formula  space group  system  theory  remark  result
wurtzite AlN  P6_3mc  Hf_Al-V_N associate, charge q = 0, electron spin 1, symmetry ≈ Cs  r2SCAN on HSE06 geometries  -  summed spin population Σρ(Al) 0.83 electrons; summed spin population Σρ(Hf) 0.68 electrons; summed spin population Σρ(N) 0.49 electrons
α-Al2O3  R-3c  C on O's site next to F on O's site, charge +1, spin 1, about C1 symmetry  r2SCAN on HSE06 geometries  the ground state is unsure  summed spin population Σρ(Al) 0.19 electrons; summed spin population Σρ(C) 1.42 electrons; summed spin population Σρ(F) 0.00 electrons; summed spin population Σρ(O) 0.39 electrons
alpha-quartz SiO2  P3_221  Al_Si-Sn_Si associate, q = 0, S = 1/2, approximately C1 symmetry  PBEsol on HSE06 geometries  HSE06, which gave the structure, may spread the hole too far  summed spin population Σρ(Al) -0.01 electrons; summed spin population Σρ(O) 1.02 electrons; summed spin population Σρ(Si) 0.00 electrons; summed spin population Σρ(Sn) -0.01 electrons
A-La2O3  -  Al_La-V_O associate, charge state -1, total spin 1/2, O site with CN = 4 (avg. O–La 2.39 Å), point group ≈ Cs  HSE  -  summed spin population Σρ(Al) 0.00 electrons; summed spin population Σρ(La) 0.61 electrons; summed spin population Σρ(O) 0.39 electrons
MgO  Fm-3m  Al on Mg's site next to Sc on Mg's site, charge +1, spin 1/2, about C2v symmetry  r2SCAN on HSE06 geometries  -  summed spin population Σρ(Al) 0.01 electrons; summed spin population Σρ(Mg) 0.15 electrons; summed spin population Σρ(O) 0.23 electrons; summed spin population Σρ(Sc) 0.60 electrons
m-HfO2  -  Al_Hf-In_Hf associate, q = -1, S = 1/2, approximately C1 symmetry  DD-PBE0 on HSE06 geometries  this charge is never the stable one  summed spin population Σρ(Al) -0.01 electrons; summed spin population Σρ(Hf) -0.02 electrons; summed spin population Σρ(In) 0.01 electrons; summed spin population Σρ(O) 1.02 electrons
alpha-quartz GeO2  -  Al_Ge-P_Ge associate, q = +1, S = 1/2, approximately C1 symmetry  HSE  HSE06, which gave the structure, may spread the hole too far  summed spin population Σρ(Al) -0.01 electrons; summed spin population Σρ(Ge) -0.01 electrons; summed spin population Σρ(O) 1.02 electrons; summed spin population Σρ(P) 0.00 electrons
ordered Hf0.5Zr0.5O2  Pc  Al_Zr-Y_Zr associate, polar orthorhombic, layer-by-layer Hf/Zr ordering on (001), defect charge -1, total spin 1/2, defect point group ≈ C1  r2SCAN on HSE06 geometries  this charge is never the stable one  summed spin population Σρ(Al) -0.01 electrons; summed spin population Σρ(Hf) -0.01 electrons; summed spin population Σρ(O) 1.02 electrons; summed spin population Σρ(Y) 0.00 electrons; summed spin population Σρ(Zr) 0.00 electrons
rutile SnO2  P4_2/mnm  Al_Sn-Al_Sn associate, charge state 0, total spin 1, approximate point group C1  PBEsol on HSE06 geometries  not a gapped ground state in this method  summed spin population Σρ(Al) -0.02 electrons; summed spin population Σρ(O) 2.05 electrons; summed spin population Σρ(Sn) -0.04 electrons
diamond (C)  -  Al_C-Sn_C associate, charge state 0, total spin 1/2, point group approx. Cs  DD-PBE0 on HSE06 geometries  -  summed spin population Σρ(Al) 0.02 electrons; summed spin population Σρ(C) 0.96 electrons; summed spin population Σρ(Sn) 0.02 electrons